First-principles data

Formula & Symmetry & Case & Method & Remark & Result \\
\hline
4H-SiC & - & C-on-Si antisite, 4H polytype, charge 0, C3v symmetry, local vibrational mode: the 2nd highest of 3, 2-fold degenerate, in a phonon gap & DFT (r2SCAN) & its lab check passed, but had no case like this & harmonic vibrational frequency 689 cm⁻¹; harmonic vibrational frequency ω calculated with the smaller number of displacements used for comparing DFT functionals 692 cm⁻¹; harmonic LVM frequency (defect carbon as ¹³C instead of ¹²C) 685 cm⁻¹ \\
a-SiO$_2$ with 4.1 surface OH sites per nm² & - & band of the rock of CH3 bonded to N (mixed with the antisymmetric Si-O stretch of O bonded to two Si; the 3rd highest in wavenumber of 6 such; 6 modes per cell) at the reacting site after the step O-H* + SiMe2(NMe2)2 → O-SiMe(NMe2)2* + CH4, slab model with a cell area of 1.5 nm² & r2SCAN+rVV10 & such values missed their lab check in r2SCAN+rVV10; one small patch, and a learned potential made the glass; the product may have lower forms & intensity-weighted band center in the harmonic approximation 1157 cm⁻¹; harmonic wavenumber after deuteration (H → D) 1003 cm⁻¹ \\
Ge(100)-(2×1), with one H on each dimer atom & - & band of the C-H stretch of CH2 bonded to C and N (mixed with the symmetric C-H stretch of CH3 bonded to N; antisymmetric C-H stretch of CH2 bonded to C and N; the lower in wavenumber of 2 such; one mode per cell) at the reacting site after the step Ge-H* + Hf(NEtMe)4 → Ge-Hf(NEtMe)3* + HNEtMe, 1.3 nm² cell & DFT (PBEsol) & the product may have lower forms & harmonic frequency 2878 cm⁻¹ \\
β-Si$_3$N$_4$(0001) with NH$_2$ and NH coverages of 6.0 and 6.0 nm⁻² & - & loss peak (mostly the antisymmetric N-H stretch of hydrogen-bonded NH2 bonded to Hf and Si) in the infrared difference spectrum (after less before, reacting groups only, field normal to the surface, 20 cm-1 line width) of the step N-HfCl3* + NH3 → N-HfCl2(NH2)* + HCl (earlier: HfCl4 binds at N-H and loses Cl as HCl), slab model with a cell area of 1.5 nm² & r2SCAN+rVV10 & such values missed their lab check in r2SCAN+rVV10; the product may have lower forms & harmonic frequency 3472 cm⁻¹ \\
anatase TiO$_2$ & #141 & N-for-O substitution, charge -1, C2v symmetry, local vibrational mode: the only one & DFT (r2SCAN) & its lab check passed, but had no case like this; may lie within the host's longitudinal optical band & harmonic vibrational frequency 908 cm⁻¹ \\
gaseous SnBr2I⁻ & - & singlet, anion of: dibromoiodotin & ωB97X-D3(BJ) & - & ω_1 (harmonic, 6 modes in ascending order) 56 cm⁻¹; ω_2 (harmonic, 6 modes in ascending order) 60 cm⁻¹; ω_3 (harmonic, 6 modes in ascending order) 79 cm⁻¹; ω_4 (harmonic, 6 modes in ascending order) 176 cm⁻¹; ω_5 (harmonic, 6 modes in ascending order) 206 cm⁻¹; ω_6 (harmonic, 6 modes in ascending order) 219 cm⁻¹ \\
gaseous PdI2 & - & name: palladium diiodide & ωB97X-D3(BJ) & - & ω_1 (harmonic, 3 modes in ascending order) 73 cm⁻¹; ω_2 (harmonic, 3 modes in ascending order) 237 cm⁻¹; ω_3 (harmonic, 3 modes in ascending order) 258 cm⁻¹ \\
gaseous TiOI2⁺ & - & doublet, rearranged, cation of: diiodooxotitanium & ωB97X-D3(BJ) & - & ω_1 (harmonic, 6 modes in ascending order) 102 cm⁻¹; ω_2 (harmonic, 6 modes in ascending order) 132 cm⁻¹; ω_3 (harmonic, 6 modes in ascending order) 155 cm⁻¹; ω_4 (harmonic, 6 modes in ascending order) 260 cm⁻¹; ω_5 (harmonic, 6 modes in ascending order) 313 cm⁻¹; ω_6 (harmonic, 6 modes in ascending order) 1178 cm⁻¹ \\